HfO₂(-111) (monoclinic, hydroxylated, terminal OH 2.3/nm², bridging OH 2.3/nm²), bis(ethylcyclopentadienyl)ruthenium adsorbed on a full inhibitor layer of (dimethylamino)trimethylsilane (bound by SiMe3(NMe2) + H* → SiC3H9* + C2H7N; 3.1 per nm²), 1.31 nm² supercell | r2SCAN+rVV10 (remark: not checked against measurements; crowded by its periodic images) | adsorption energy for molecular (undissociated) adsorption, negative if favourable -0.65 eV
amorphous Al2O3 with 7.2 OH per nm², bis(acetylacetonato)dioxomolybdenum adsorbed on a full inhibitor layer of aniline (bound by aniline + OH* → C6H6N* + H2O; 4.5 per nm²), less one molecule per cell,, 1.11 nm² cell | r2SCAN+rVV10 (remark: not checked against measurements; crowded by its periodic images; one patch of a glass that a learned potential made; the slab has a lower form) | adsorption energy for molecular (undissociated) adsorption, negative if favourable -0.86 eV
amorphous Si₃N₄ with surface densities of 4.3 NH₂ and 4.3 NH per nm², (cyclopentadienyl)tris(dimethylamido)hafnium adsorbed on a full inhibitor layer of octylphosphonic acid (bound by OctPO3H2 + NH2* → PC8H18O3* + NH3; 4.3 per nm²), less one molecule per cell,, 1.16 nm² supercell | optB88-vdW//r2SCAN+rVV10 (remark: not checked against measurements; one patch of a glass that a learned potential made; the reference layer relaxed to a lower form; the slab has a lower form) | adsorption energy for molecular (undissociated) adsorption, negative if favourable -0.97 eV
AlN(0001), with NH2 on three in four of the top Al atoms and NH3 on the rest, carrying the product of N-H* + Mo(NMe2)4 → N-Mo(NMe2)3* + HNMe2, H2 adsorbed, 1.00 nm² cell | HSE06-D3(BJ)//r2SCAN+rVV10 (remark: not checked against measurements; the polar slab has an unscreened field; the precursor's own reaction is doubtful; the reference surface relaxed to a lower form) | adsorption energy for molecular (undissociated) adsorption, negative if favourable -0.10 eV
a-SiO₂ with an OH site density of 4.1 sites/nm², MoO2Cl2 adsorbed on a full inhibitor layer of phenylphosphonic acid (bound by PhPO3H2 + OH* → PC6H6O3* + H2O; 3.4 per nm²), less one molecule per cell,, 1.45 nm² supercell | ωB97M-V//r2SCAN+rVV10 (remark: not checked against measurements; one patch of a glass that a learned potential made; the slab has a lower form) | adsorption energy for molecular (undissociated) adsorption, negative if favourable -1.48 eV
bare W(110), Mo(C6H6)2 adsorbed on a full inhibitor layer of butanethiol (bound by BuSH → C4H9S* + ½ H2; 6.1 per nm²), 1.48 nm² cell | rev-vdW-DF2//r2SCAN+rVV10 (remark: not checked against measurements; a structure isn't fully relaxed) | adsorption energy for molecular (undissociated) adsorption, negative if favourable -0.50 eV
bare (100) face of TiN, Mo(CO)6 adsorbed on a full inhibitor layer of acetylacetone (enol) (bound by Hacac → C5H7O2* + ½ H2; 3.4 per nm²), less one molecule per cell,, 1.78 nm² supercell | rev-vdW-DF2//r2SCAN+rVV10 (remark: not checked against measurements) | adsorption energy for molecular (undissociated) adsorption, negative if favourable -0.25 eV
bare molybdenum(110), WCl5 adsorbed, 1.12 nm² supercell | rev-vdW-DF2//r2SCAN+rVV10 (remark: this method missed its lab check on desorption) | adsorption energy for molecular (undissociated) adsorption, negative if favourable -5.65 eV
H-terminated Ge(100)-(2×1), one H per surface dimer atom, SiCl4 adsorbed, 1.28 nm² supercell | rev-vdW-DF2//r2SCAN+rVV10 (remark: not checked against measurements) | adsorption energy for molecular (undissociated) adsorption, negative if favourable -0.29 eV
OH/H₂O-terminated GaN(0001), with OH on 3/4 and H₂O on 1/4 of the topmost Ga atoms, MoO2Cl2 adsorbed, 1.05 nm² supercell | optB88-vdW//r2SCAN+rVV10 (remark: not checked against measurements; includes a rearrangement of the surface; the polar slab has an unscreened field; the slab has a lower form) | adsorption energy for molecular (undissociated) adsorption, negative if favourable -1.31 eV
hydroxylated wurtzite ZnO(0001) (5.6 bridging OH/nm²), tetrakis(dimethylamido)hafnium adsorbed on a full inhibitor layer of (dimethylamino)trimethylsilane (bound by SiMe3(NMe2) + H* → SiC3H9* + C2H7N; 2.8 per nm²), less one molecule per cell,, 1.44 nm² supercell | HSE06-D3(BJ)//r2SCAN+rVV10 (remark: not checked against measurements; includes a rearrangement of the surface; the polar slab has an unscreened field) | adsorption energy for molecular (undissociated) adsorption, negative if favourable -1.85 eV
bare TiC(100), bis(cyclopentadienyl)ruthenium adsorbed, 1.21 nm² cell | optB88-vdW//r2SCAN+rVV10 (remark: not checked against measurements) | adsorption energy for molecular (undissociated) adsorption, negative if favourable -0.70 eV